Calculated properties

compound & space group & case & method & remark & result \\
\hline
VNbO4 & No. 65 & +3.6% biaxial strain in the (001) plane, other dimensions held & DFT-PBE & - & electronic DOS in a window of about ±0.2 eV centered on the Fermi energy 0.465 states/eV per atom; spin polarization near the Fermi level 79.10 %; highest spin moment of any atom 1.800 μB \\
full-Heusler CrRu2Al & - & - & SCAN & not the ground state & electronic DOS in a window of about ±0.2 eV centered on the Fermi energy 0.862 states/eV per atom; average band velocity magnitude at EF 1.897 10⁵ m/s; spin polarization near the Fermi level 84.13 %; highest spin moment of any atom 1.434 μB \\
HfTaS2Se2 & No. 156 & - & PBE+rVV10L & - & electronic DOS in a window of about ±0.2 eV centered on the Fermi energy 0.378 states/eV per atom \\
SrNb2C2 & No. 10 & - & BLYP & - & electronic DOS in a window of about ±0.2 eV centered on the Fermi energy 0.520 states/eV per atom \\